AuIrO₄ (P4₂/m, tetragonal) | r2SCAN meta-GGA | E_f: -0.4 eV atom⁻¹
Ti₇Ru₅Os₄Sb₄ (R3m, rhombohedral) | r2SCAN meta-GGA | E_f: -0.7 eV atom⁻¹
ZrTiGe₂N₅ (P6̄m2, hexagonal) | r2SCAN meta-GGA | E_f: -0.8 eV atom⁻¹
TiTa₂O₇ (Pnna, orthorhombic), non-spin-polarized | r2SCAN+rVV10 | E_f: -3.2 eV atom⁻¹
Sr2ZnSiS5 (Cc) | r2SCAN meta-GGA | E_f: -1.5 eV atom⁻¹
Co₄VO₆(PO₄) (C2, monoclinic) | r2SCAN+U | E_f: -1.8 eV atom⁻¹
Li6SrIn6Ge6 (R-3m), no spin | r2SCAN meta-GGA | E_f: -0.3 eV atom⁻¹
Sc₃AsO₆ (P1̄, triclinic) | r2SCAN+rVV10 | E_f: -3.2 eV atom⁻¹
Ta₃AgSi (P4bm, tetragonal) | r2SCAN meta-GGA | E_f: -0.3 eV atom⁻¹
BiRh₃S₆ (P2₁, monoclinic) | r2SCAN+rVV10 | E_f: -0.6 eV atom⁻¹
LiFe(O₂)₂ (P4₂/n, tetragonal) | r2SCAN+U | E_f: -0.9 eV atom⁻¹
MoCu₃ (P1̄, triclinic) | r2SCAN meta-GGA | E_f: 0.1 eV atom⁻¹
KNbSe₂ (P6₃/mmc, hexagonal) | r2SCAN+rVV10 | E_f: -1.2 eV atom⁻¹
Ag₂Zn₃SiAs₄ (I4̄2m, tetragonal) | r2SCAN+rVV10 | E_f: 0.0 eV atom⁻¹
Ti₃Ta₂Fe₁₀Sn₅ (I4/mmm, tetragonal) | r2SCAN meta-GGA | E_f: -0.1 eV atom⁻¹
Cu₂Zr₂O₅ (P2₁/c, monoclinic) | r2SCAN meta-GGA | E_f: -2.6 eV atom⁻¹
PtRh2Se5 (R-3m) | r2SCAN+rVV10 | E_f: -0.3 eV atom⁻¹
TaWTe5 (P21/m), no spin | r2SCAN+rVV10 | E_f: -0.2 eV atom⁻¹
Sr₂AlS₃ (P2/c, monoclinic) | r2SCAN meta-GGA | E_f: -1.7 eV atom⁻¹
InWN3 (R-3) | r2SCAN meta-GGA | E_f: -0.2 eV atom⁻¹
MnGe (P6₃/mmc, hexagonal) | r2SCAN meta-GGA | E_f: -0.1 eV atom⁻¹
Ge5SiO12 (P-1) | r2SCAN meta-GGA | E_f: -2.0 eV atom⁻¹
Ag12Sn19 (P21/m), no spin | r2SCAN meta-GGA | E_f: 0.0 eV atom⁻¹
L10 CoNi | r2SCAN meta-GGA | E_f: 0.0 eV atom⁻¹
LaHfSbO₅ (P4₂mc, tetragonal), non-spin-polarized | r2SCAN+rVV10 | E_f: -3.1 eV atom⁻¹
MoGaSi (Fdd2) | r2SCAN meta-GGA | E_f: -0.3 eV atom⁻¹
BiRhRuO₆ (Cc, monoclinic) | r2SCAN meta-GGA | E_f: -1.1 eV atom⁻¹
Pb₂Sb (P3̄m1, trigonal), non-spin-polarized | r2SCAN+rVV10 | E_f: 0.1 eV atom⁻¹
LaTa₂NbN₆ (P2₁/c, monoclinic) | r2SCAN meta-GGA | E_f: -1.4 eV atom⁻¹
Bi2NiHfO6 (Pc) | r2SCAN+U+rVV10 | E_f: -2.1 eV atom⁻¹
Ag3PdGaO4 (P21/m) | r2SCAN meta-GGA | E_f: -0.8 eV atom⁻¹
GaSn2Sb (Pmm2) | r2SCAN+rVV10 | E_f: -0.1 eV atom⁻¹